Task: estimate the PBE0-D3(BJ) on r2SCAN+rVV10 geometries result for the reaction Ti-O + CH3OH → Ti-OCH3 + H-O of one molecule with one Ti-O bond in amorphous TiO2 (mean over 3 typical bonds) (remark: barely checked against measurements; a learned potential made the glass; probably about 0.2 eV too low, to judge by coupled cluster on molecules; the search is unsure in glasses with a metal; at some sites the attacked bond doesn't fully break; at some sites a higher saddle may lie on the way).
Answer: transition-state energy (relative to the free gas and the empty glass) 3.63 eV

Task: estimate the r²SCAN result for the Cᵢ defect in Zr in No. 194 (most stable site, C next to 6 Zr) (remark: rough, from a coarse k-mesh).
Answer: relaxation volume 7.7 Å³

Task: estimate the HSE result for the Na_Ga defect in β-Ga₂O₃ (on the Ga site with 6 O neighbours at a mean 2.00 Å, net spin 1 μB at charge -1 and 0 μB at charge -2) (remark: the carrier changes its orbital on the way; such barriers missed their lab check, and real ones can be far lower).
Answer: classical capture barrier from the configuration-coordinate curves (electron capture at charge -1) 0.40 eV and Marcus capture barrier (electron capture at charge -1) 0.63 eV

Q: What does r2SCAN+rVV10 give for the band of the O-H stretch of hydrogen-bonded OH bonded to Al and Si (one mode per cell) at the reacting site after the step Al-O-H* + HfCl4 → Al-O-HfCl3* + HCl (earlier: AlMe3 monomer binds at O-H and loses Me as CH4, then H2O replaces the grafted group's Me with OH, releasing CH4 (twice)) on low-cristobalite SiO₂(101) (single-silanol coverage: 4.9 nm⁻²) (1.6 nm² cell) (remark: such values missed their lab check in r2SCAN+rVV10; the product may have lower forms)?
A: The harmonic wavenumber is 3128 cm-1 and the harmonic wavenumber with D in place of H is 2283 cm-1.